Computed values

crystal & space group & case & method & remark & result \\
\hline
silicon & - & iron at an interstitial site, charge 0, spin 1, about Td symmetry & DD-PBE0 on HSE06 geometries & - & N↑ − N↓ summed over all Fe atoms 2.06 electrons; N↑ − N↓ summed over all Si atoms -0.06 electrons \\
InGaZnO4 & P2/m & Fe on Ga's site, Ga and Zn ordered in rows, charge 0, spin 5/2, about Cs symmetry & PBEsol on HSE06 geometries & - & N↑ − N↓ summed over all Fe atoms 3.98 electrons; N↑ − N↓ summed over all Ga atoms 0.03 electrons; N↑ − N↓ summed over all In atoms 0.01 electrons; N↑ − N↓ summed over all O atoms 0.93 electrons; N↑ − N↓ summed over all Zn atoms 0.06 electrons \\
α-quartz silicon dioxide & P3221 & iron on the silicon site, charge -2, spin 2, about C2 symmetry & DD-PBE0 on HSE06 geometries & - & N↑ − N↓ summed over all Fe atoms 3.75 electrons; N↑ − N↓ summed over all O atoms 0.23 electrons; N↑ − N↓ summed over all Si atoms 0.03 electrons \\
anatase TiO2 & I41/amd & Fe on Ti's site, charge 0, spin 2, about D2d symmetry & r2SCAN on HSE06 geometries & - & N↑ − N↓ summed over all Fe atoms 3.39 electrons; N↑ − N↓ summed over all O atoms 0.49 electrons; N↑ − N↓ summed over all Ti atoms 0.12 electrons \\
wurtzite GaN & P63mc & Fe on Ga's site, charge -1, spin 2, about Cs symmetry & r2SCAN on HSE06 geometries & - & N↑ − N↓ summed over all Fe atoms 3.54 electrons; N↑ − N↓ summed over all Ga atoms 0.09 electrons; N↑ − N↓ summed over all N atoms 0.37 electrons \\
Si2N2O & Cmc21 & Fe on Si's site, charge +1, spin 3/2, about C1 symmetry & DD-PBE0 on HSE06 geometries & the ground state is unsure & N↑ − N↓ summed over all Fe atoms 3.36 electrons; N↑ − N↓ summed over all N atoms -0.62 electrons; N↑ − N↓ summed over all O atoms 0.18 electrons; N↑ − N↓ summed over all Si atoms 0.08 electrons \\
m-hafnium dioxide & - & iron at an interstitial site, charge +3, spin 3/2, about Ci symmetry & DD-PBE0 on HSE06 geometries & - & N↑ − N↓ summed over all Fe atoms 2.77 electrons; N↑ − N↓ summed over all Hf atoms 0.00 electrons; N↑ − N↓ summed over all O atoms 0.23 electrons \\
β-Si3N4 & P63/m & interstitial Fe, charge +1, spin 3/2, about S6 symmetry & r2SCAN on HSE06 geometries & - & N↑ − N↓ summed over all Fe atoms 2.91 electrons; N↑ − N↓ summed over all N atoms 0.12 electrons; N↑ − N↓ summed over all Si atoms -0.04 electrons \\
rutile SnO2 & P42/mnm & Fe on Sn's site, charge +1, spin 3/2, about D2h symmetry & r2SCAN on HSE06 geometries & the ground state is unsure & N↑ − N↓ summed over all Fe atoms 2.72 electrons; N↑ − N↓ summed over all O atoms 0.26 electrons; N↑ − N↓ summed over all Sn atoms 0.02 electrons \\